DFT results

According to r2SCAN, Ti$_{6}$RuBi$_{2}$ intermetallic (No. 189) has an occupation n_3d per Ti atom of 2.9, an occupied Ti 3d band center relative to the Fermi level of -1.49 eV, an occupation n_4d per Ru atom of 7.4, an occupied Ru 4d band center relative to the Fermi level of -2.96 eV, an occupation n_6s per Bi atom of 1.6 and an occupied Bi 6s band center relative to the Fermi level of -11.99 eV. According to r2SCAN, BaZn$_{3}$V$_{2}$O$_{10}$H$_{2}$ (No. 166) has an occupation n_2p per O atom of 5.0, an occupied O 2p band centre relative to the VBM of -2.69 eV, an occupation n_1s per H atom of 0.3 and an occupied H 1s band centre relative to the VBM of -7.00 eV. At the r2SCAN level, lithium holmium tetraphosphate (LiHoP$_{4}$O$_{12}$) (No. 15) shows an occupation n_5d per Ho atom of 1.1, an occupied Ho 5d band centre relative to the VBM of -3.29 eV, an occupation n_3p per P atom of 1.1, an occupied P 3p band centre relative to the VBM of -5.45 eV, an occupation n_2p per O atom of 5.0 and an occupied O 2p band centre relative to the VBM of -2.59 eV. At the r2SCAN level, Y$_{3}$IrIn$_{5}$ intermetallic (No. 189) shows an occupation n_4d per Y atom of 2.0, an occupied Y 4d band center relative to the Fermi level of -1.94 eV, an occupation n_5d per Ir atom of 8.1, an occupied Ir 5d band center relative to the Fermi level of -2.28 eV, an occupation n_5s per In atom of 1.0 and an occupied In 5s band center relative to the Fermi level of -6.04 eV. According to r²SCAN+rVV10, KNa3Au2Bi2 (Pm) has an occupation n_6p per Bi atom of 4.2 and an occupied Bi 6p band centre relative to the VBM of -1.58 eV. According to r2SCAN, Y$_{2}$CaSi$_{2}$S$_{8}$ (No. 9) has an occupation n_4d per Y atom of 1.6, an occupation n_3p per Si atom of 2.2, an occupation n_3p per S atom of 4.8 and an occupied S 3p band centre relative to the VBM of -2.14 eV. At the r2SCAN level, YSc2Ni (Immm) shows an occupation n_4d per Y atom of 2.2, an occupied Y 4d band center relative to the Fermi level of -1.56 eV, an occupation n_3d per Sc atom of 1.9, an occupied Sc 3d band center relative to the Fermi level of -1.19 eV, an occupation n_3d per Ni atom of 8.9 and an occupied Ni 3d band center relative to the Fermi level of -2.11 eV. According to r2SCAN, Ta$_{2}$V$_{3}$B$_{6}$ (tantalum vanadium boride) (No. 65) has an occupation n_5d per Ta atom of 4.0, an occupied Ta 5d band center relative to the Fermi level of -3.70 eV, an occupation n_3d per V atom of 3.9, an occupied V 3d band center relative to the Fermi level of -2.68 eV, an occupation n_2p per B atom of 2.6 and an occupied B 2p band center relative to the Fermi level of -5.26 eV. According to r2SCAN, DyAuSn intermetallic (No. 186) has an occupation n_5d per Dy atom of 2.2, an occupied Dy 5d band center relative to the Fermi level of -3.19 eV, an occupation n_5d per Au atom of 9.6, an occupied Au 5d band center relative to the Fermi level of -5.72 eV, an occupation n_5s per Sn atom of 1.4 and an occupied Sn 5s band center relative to the Fermi level of -8.37 eV. At the r2SCAN level, YRuGe (yttrium ruthenium germanide) (No. 62) shows an occupation n_4d per Y atom of 2.1, an occupied Y 4d band center relative to the Fermi level of -2.22 eV, an occupation n_4d per Ru atom of 7.5, an occupied Ru 4d band center relative to the Fermi level of -1.99 eV, an occupation n_4s per Ge atom of 1.3 and an occupied Ge 4s band center relative to the Fermi level of -9.03 eV. According to r²SCAN+rVV10, C$_{14}$H$_{16}$Cl$_{2}$GaNP$_{2}$S$_{2}$ (No. 2) has an occupation n_3p per S atom of 4.5, an occupied S 3p band centre relative to the VBM of -1.58 eV, an occupation n_3p per Cl atom of 5.4 and an occupied Cl 3p band centre relative to the VBM of -1.82 eV. According to r2SCAN, VZnAl2 (P4/mmm) has an occupation n_3d per V atom of 4.2, an occupied V 3d band center relative to the Fermi level of -1.72 eV, an occupation n_3d per Zn atom of 9.9, an occupied Zn 3d band center relative to the Fermi level of -7.95 eV, an occupation n_3p per Al atom of 2.6 and an occupied Al 3p band center relative to the Fermi level of -4.10 eV. At the r²SCAN+rVV10 level, Tl$_{2}$Bi$_{8}$S$_{13}$ (thallium bismuth sulfide) (No. 12) shows an occupation n_3p per S atom of 4.7 and an occupied S 3p band centre relative to the VBM of -2.29 eV. At the r²SCAN+rVV10 level, La$_{6}$BiAs$_{4}$ (lanthanum bismuth arsenide) (No. 63) shows an occupation n_5d per La atom of 2.0, an occupation n_4f per La atom of 0.1, an occupied La 4f band center relative to the Fermi level of -2.05 eV, an occupation n_6s per Bi atom of 1.6, an occupied Bi 6s band center relative to the Fermi level of -10.87 eV and an occupation n_6p per Bi atom of 3.8. At the r2SCAN level, Ga$_{7}$AlP$_{8}$ (gallium aluminum phosphide) (No. 216) shows an occupation n_4s per Ga atom of 1.0, an occupied Ga 4s band centre relative to the VBM of -7.14 eV, an occupation n_4p per Ga atom of 1.9, an occupation n_3p per Al atom of 1.7, an occupation n_3p per P atom of 3.8 and an occupied P 3p band centre relative to the VBM of -2.98 eV. According to r2SCAN, Ti$_{2}$Ni$_{3}$Sn$_{2}$ intermetallic (No. 160) has an occupation n_5p per Sn atom of 3.3 and an occupied Sn 5p band center relative to the Fermi level of -3.67 eV.